Compound & Symmetry & Case & Theory & Remark & Result \\
\hline
Langmuir–Hinshelwood reaction between Hf(CH$_{3}$)$_{2}$* and H* giving Hf(CH$_{3}$)* and CH$_{4}$* on Si-terminated HfSi(210) (axis convention b < c < a) & - & - & harmonic transition-state theory on optB88-vdW//rev-vdW-DF2 & the same calculation in rev-vdW-DF2 missed its lab check on barriers; the saddle is only one stage's, and another may be higher; DFT didn't follow the whole path & 300 °C reverse rate constant per site at unit coverages, log10(k/s⁻¹) 8.0 \\
the reaction NiCl2* + B* → NiCl* + BCl* on Ni(111) & - & - & r2SCAN+rVV10//rev-vdW-DF2 & the same calculation in rev-vdW-DF2 missed its lab check; the saddle is only one stage's, and another may be higher; a lower path, on which other bonds change too, may exist; DFT didn't follow the whole path & transition-state energy relative to the separately adsorbed reactants 0.63 eV \\
aminated monoclinic HfO$_{2}$(001) covered with bridging NH$_{2}$ (3.8 per nm²) and bridging OH (3.8 per nm²) & - & band of the bend of NH bonded to two Hf and Mo (the higher in wavenumber of 2 such; one mode per cell) at the reacting site after the step N-H* + MoO2Cl2 → N-MoO2Cl* + HCl, 1.1 nm² cell & r2SCAN+rVV10 & such values missed their lab check in r2SCAN+rVV10; the product may have lower forms & harmonic frequency 869 cm^-1 \\
wurtzite GaN & P63mc & Fe on Ga's site next to O on N's site, in its lowest form at each charge & DD-r2SCAN & not checked against measurements & minimum principal component of the elastic dipole tensor for q = 0 (positive = expansive) 2.3 eV; middle principal value of the elastic dipole tensor P$_{ij}$ at q = 0 (positive = expands the crystal) 4.0 eV; largest eigenvalue of the defect force-dipole tensor at charge 0 (positive when the defect expands the lattice) 4.3 eV \\
O vacancy with 2 N in place of 2 O beside it near the interface of amorphous Al2O3 on β-Ga2O3(-201) & - & 1.1 Å into the amorphous Al2O3 from interface 1 & r2SCAN & one site in one model; shallow levels aren't counted; involves a charge at which two N have bonded as N2 or its anion; the defect moves or rebonds away from this site; includes a wider rearrangement of the stack & equilibrium charge state for E$_{F}$ at E$_{V}$ of β-Ga$_{2}$O$_{3}$ 2 e; stable charge with the Fermi level at the CBM of β-Ga$_{2}$O$_{3}$ 0.00 e \\
4H-SiC & P6$_{3}$mc, hexagonal & $\mathrm{H_{i}}$–$\mathrm{S_{C}}$ complex, 4H polytype, charge +1, on the C site with 4 Si at 1.89 Å & r2SCAN & - & mean QTAIM charge q(C) of 3 atoms 3.7 Å from the centre of the defect -2.73 e; q$_{Bader}$(Si) for one atom 4.3 Å from the defect center 2.73 e; q$_{Bader}$(C) for one atom 4.8 Å from the defect center -2.73 e; q$_{Bader}$(C) for one atom 4.9 Å from the defect center -2.73 e \\
amorphous In-Ga-Zn oxide (In:Ga:Zn = 1:3:6) & - & Ga atom (bonded to 5 O; 3.46 Å from the defect) at an O vacancy holding one H (charge +1; as H on metal; the missing O was bonded to 4 Zn; nearest metals Zn at 1.8 Å, Zn at 2.1 Å, Zn at 2.7 Å, Zn at 2.8 Å and Ga at 3.5 Å) & r2SCAN & not checked against measurements; a learned potential made the glass; without the cell's charged background, about 0.2 eV higher per unit of positive charge; with the core hole its sign may differ & ΔE$_{B}$(Ga 1s, initial state) with respect to the pristine-film Ga average -0.07 eV; initial-state gallium 1s core-electron binding energy minus that of the same atom without the defect 0.13 eV \\
Mn on the Ti site at the (131) twin boundary in C54 TiSi$_{2}$ & - & substituting for Ti 3.2 Å from the boundary plane, one solute atom per 0.73 nm², with a the shortest axis and c the longest & r2SCAN & not checked against measurements & E$_{seg}$ relative to a substitutional site in bulk TiSi$_{2}$ (negative if bound) 0.17 eV \\
gaseous W(C2Me2)(CO)4 & - & name: (2-butyne)tetracarbonyltungsten & G0W0@ωB97X-D3(BJ)//ωB97X-D3(BJ) & not checked against measurements & vertical ionization energy from occupied level 13 (counted from the HOMO, degenerate levels as one) 15.3 eV; vertical ionization energy from occupied level 14 (counted from the HOMO, degenerate levels as one) 15.9 eV; vertical ionization energy from occupied level 15 (counted from the HOMO, degenerate levels as one) 16.5 eV; vertical ionization energy from occupied level 16 (counted from the HOMO, degenerate levels as one) 16.6 eV; vertical ionization energy from occupied level 17 (counted from the HOMO, degenerate levels as one) 18.3 eV; vertical ionization energy from occupied level 18 (counted from the HOMO, degenerate levels as one) 18.8 eV \\
β-Ga$_{2}$O$_{3}$ & C2/m, monoclinic & $\mathrm{V_{O}}$–$\mathrm{Ti_{Ga}}$ complex, on the Ga site with 6 O neighbours at a mean 2.00 Å and the O site with 3 Ga neighbours at a mean 1.87 Å, net spin 0 μB at charge +1 and 1 μB at charge 0 & HSE06 + one-dimensional multiphonon theory & the pair isn't bound at some charges; such values missed their lab check badly, and real capture can be far faster & direct MPE electron capture cross section at 300 K (initial charge +1) 2.7e-14 cm²; direct MPE electron capture cross section at 150 K (initial charge +1) 5.6e-14 cm²; direct MPE electron capture cross section at 450 K (initial charge +1) 1.7e-14 cm²; electron capture coefficient C$_{n}$ at 300 K by direct multiphonon capture, initial charge state +1 6e-07 cm³/s; E$_{σ}$ for electron capture near 300 K, initial charge state q = +1 -0.03 eV \\
wurtzite GaN with Gd on 33.3% of the cation sites & - & (0001) film at +2% biaxial strain, one quasi-random Ga32Gd16N48 cell, uniform polarization reversal through the layered hexagonal structure & LDA & not checked against measurements & polarization reversal barrier 272.1 meV per formula unit; energy difference between the reversed and initial states at fixed dopant positions -0.2 meV per formula unit \\
amorphous In-Ga mixed oxide with a molar In-to-Ga ratio of 3:1 & - & O atom (bonded to 3 In and 1 Ga; 3.70 Å from the defect) at interstitial H (charge +1; as a hydroxyl; nearest metals Ga at 2.5 Å, In at 2.5 Å, Ga at 2.7 Å, In at 2.7 Å and Ga at 3.0 Å) & HSE06 on r2SCAN geometries & such values missed their lab check; a learned potential made the glass; includes a lasting rearrangement of the glass & ¹⁷O quadrupolar coupling constant C_Q 3.07 MHz \\
lone Ti adatom on biaxially stretched single-layer WSe$_{2}$ (1.5% tensile strain) & - & - & PBEsol & the same calculation in r2SCAN+rVV10 missed its lab check on metal adatoms; a closer site of lower spin may have been missed & energy change on adsorbing an isolated atom on the surface (negative if bound) -2.158 eV \\
GaAl$_{3}$P$_{4}$ & P-43m, cubic & $\mathrm{Mo_{i}}$, an ordered alloy & r2SCAN with HSE06 band edges & a lower state may be missing; a further charge may be stable; a charge may not be stable & maximum stable charge state, q$_{max}$ 3 e \\
ethylenediamine-assisted hydrolysis of the Si–C bond in the low-k organosilicate cluster model Si(OSiH$_{3}$)$_{2}$(OH)–CH$_{3}$ in aqueous solution & - & 3 further explicit waters, etchant at 1 mol/L, associative path & B3LYP-D4/C-PCM & this method missed its lab check & increase in Gibbs energy at 25 °C across the pair of points setting the barrier in ωB97M-V 167.9 kJ mol⁻¹ \\
reaction AlCl2* + CuCl* → AlCl3* + Cu* on Al/Cu-terminated η2-CuAl(001) (axes b < c < a) & - & - & harmonic transition-state theory on optB88-vdW//rev-vdW-DF2 & the same calculation in rev-vdW-DF2 missed its lab check on barriers; the saddle is only one stage's, and another may be higher; DFT didn't follow the whole path & log10 of the forward reaction rate per site in s⁻¹ at unit coverages and 200 °C 10.6; log10 of the forward reaction rate per site in s⁻¹ at unit coverages and 300 °C 11.0; log10 of the forward reaction rate per site in s⁻¹ at unit coverages and 400 °C 11.2; 300 °C reverse rate constant per site at unit coverages, log10(k/s⁻¹) 11.0 \\
added chlorine atom in amorphous Ta$_{75}$Si$_{25}$ & - & in one cell, at the most stable site, with nearby atoms Ta 2.35, Ta 2.38, Ta 2.38, Ta 2.40, Ta 2.47, Ta 2.48 Å away, without zero-point energy & r2SCAN & not checked against measurements; the glass itself settled at a site, which makes this unsure; a most stable site has a host atom moved to another place, and a lower one may have been missed; a learned potential made the glass & E$_{sol}$ (most stable site, per atom, vs. Cl$_{2}$ gas) 0.50 eV \\
amorphous SiO$_{2}$ with 1.4 × 10¹⁴ free OH groups/cm² & - & etch step (*O)SiF3 + HF(g) + NH3(g) → *OH + NH3(g) + SiF4(g) (HF breaking the last Si-O back bond, with NH3 as the proton's relay; once the site has reacted with 2 HF), at the Si that starts bonded to F at 1.56, F at 1.57, F at 1.58 and O at 1.59 Å, whose 1.59 Å bond breaks, 1.45 nm² cell & r2SCAN+rVV10 & one patch of a glass that a learned potential made; one site of one small amorphous model; the saddle covers only a later part of the step; the surface is metastable, as it has a lower form & difference in outward supercell dipole between the transition state and the starting surface (TS minus surface) 0.26 e Å \\
c-Ge (Fd-3m) at a substitutional V doping level of 6.8×10²⁰ cm⁻³ (atomic fraction 1.56%) & - & periodic array of neutral dopants, at the undoped r2SCAN lattice & r2SCAN & not checked against measurements & computed ΔE$_{g}$ from dopant-induced strain only -0.010 eV \\
Zn2SnO4 (P4122) with W on 6.25% of the Zn sites (1.5×10²¹ cm⁻³) & - & periodic array of neutral dopants, site beside 6 O, at the undoped r2SCAN lattice, site symmetry 2, no spin-orbit coupling & HSE06 on r2SCAN geometries & not checked against measurements & E$_{F}$ − E$_{C}$ (rigid-band approximation, undoped host at the same electron concentration) 1.385 eV; Fermi-level DOS of the undoped crystal in the rigid-band approximation (RBA) at the same electron density n 2.2e+21 per eV per cm³ \\
β-Si$_{3}$N$_{4}$(0001) with NH$_{2}$ at 6.0 × 10¹⁴ cm⁻² and NH at 6.0 × 10¹⁴ cm⁻² & - & reaction N-H* + AlMe2Cl → N-AlMe2* + HCl (first ligand exchange), 1.50 nm² cell & rev-vdW-DF2//r2SCAN+rVV10 & r2SCAN+rVV10 missed its lab check on barriers; the saddle may be that of another motion & activation energy from the adsorbed state 1.72 eV; E(TS) − E(separated reactants) 0.08 eV; reverse energy barrier starting from an intermediate 0.28 eV; largest energy rise from any state to any later state along the reaction coordinate, including product desorption 1.94 eV \\
F-terminated m-HfO$_{2}$(-111) (18.3 F nm⁻²) & - & reaction Hf(tfac)* + F* + Htfac(g) → Hf(tfac)2* + HF(g) (tfac = trifluoroacetylacetonate) at a top Hf atom (originally bonded to 6 F; already out on the surface, 6.3 Å from its lattice site), in a rebuilt form of the surface, 1.31 nm² cell & r2SCAN+rVV10 & not checked against measurements; crowded by its periodic images; the surface has many rebuilt forms, and lower ones may exist; the surface is metastable, as it has a lower form & ligand uptake energy (negative = exothermic) -0.62 eV \\
*CH$_{2}$CHCH(CH$_{2}$)O → *CH$_{2}$CHCHCH$_{2}$ + *O over Rh(100) & - & - & harmonic transition-state theory on rev-vdW-DF2 & this method missed its lab check on barriers & log10(k$_{1}$/s⁻¹), forward step, T = 200 °C 7.0; log10(k$_{1}$/s⁻¹), forward step, T = 300 °C 8.2; log10(k$_{1}$/s⁻¹), forward step, T = 400 °C 9.0; 300 °C reverse rate constant per site at unit coverages, log10(k/s⁻¹) -0.5 \\
Si(100) 2×1 with both atoms of every dimer bearing one Br, and F in place of 3.4 Br per nm² & - & reaction Br(surface) + HF(g) → F(surface) + HBr(g), 1.18 nm² cell & RPA@PBEsol//r2SCAN+rVV10 & r2SCAN+rVV10 missed its lab check on metals & average reaction energy from zero to this coverage -0.09 eV \\